DFT results

Formula; Symmetry; System; Method; Remark; Result
CdZn2SeTe2; Cm, No. 8; under biaxial strain of -1.2% in the (010) plane; PET-OMat-S (machine-learned potential); -; "strain energy per atom 2.199 meV/atom; average in-plane stress (tensile positive) -1.008 GPa"
CdZn2SSe2; Cm, No. 8; +1% [100] uniaxial strain, lateral dimensions fixed; GGA-PBEsol; -; "strain energy per atom 0.734 meV/atom; uniaxial stress σ (positive in tension) 0.988 GPa"
FePtPdNi; Pmmm; -1.5% biaxial strain in the (010) plane; EAM (force field); -; "strain energy per atom 3.438 meV/atom; average in-plane stress (tensile positive) -2.931 GPa"
RbCdGeAs2; P-1, No. 2; -3.6% [100] uniaxial strain, lateral dimensions fixed; GGA-PBE; -; "strain energy per atom 3.594 meV/atom; uniaxial stress σ (positive in tension) -1.083 GPa"
As2S3; -; sheet, -2% in-plane uniaxial strain perpendicular to the shortest lattice vector; PBEsol+D3; -; "strain energy per atom 1.818 meV/atom; σ2D (uniaxial, tensile positive) -0.603 N/m"
D019 Ti3Ga; P6_3/mmc, No. 194; under biaxial strain of -1.5% in the (0001) plane; r²SCAN; -; "strain energy per atom 6.264 meV/atom; average in-plane stress (tensile positive) -4.240 GPa"
YNbO4; P2/c, No. 13; under biaxial strain of +2.4% in the (001) plane; GGA-PBEsol; -; "strain energy per atom 10.95 meV/atom; average in-plane stress (tensile positive) 5.927 GPa"
FeGe2; Fmmm, No. 69; shear strain of +1.5% between the [100] and [001] directions; GGA-PBEsol; doubtful; strain energy per atom 0.711 meV/atom
Si7Ge4Sn3; Cm; +1.2% biaxial strain in the (010) plane; GFN1-xTB (tight binding); -; "strain energy per atom 2.922 meV/atom; average in-plane stress (tensile positive) 1.587 GPa"
La2ScInO6; P2_1/c, No. 14; +2.4% biaxial strain parallel to (001), zero out-of-plane strain; GGA-PBEsol; doubtful; strain energy per atom 17.48 meV/atom
YSc2InN4; R-3m, No. 166; -3.6% [0001] uniaxial strain, lateral dimensions fixed; PET-MAD-S 1.6+D3(BJ) (machine-learned potential); -; "strain energy per atom 18.90 meV/atom; uniaxial stress σ (positive in tension) -13.93 GPa"
Sr2Pb2O3S; Fmm2; +0.8% biaxial strain in the (001) plane; rev-vdW-DF2; -; "strain energy per atom 0.645 meV/atom; average in-plane stress (tensile positive) 0.677 GPa"